First-principles data

## cubic PtPdSi (F-43m), +3% biaxial strain in the (001) plane
DFT-PBE results
remark: doubtful
energy relative to the unstrained structure: 16.21 meV atom⁻¹

## cubic perovskite calcium titanate
GW (G0W0 from LDA) results
computed minimum vertical band gap: 3.933 eV
lab value: CaTiO3 (orthorhombic perovskite, Pnma): smallest direct gap 3.5 eV (Gamma-Gamma, approximate)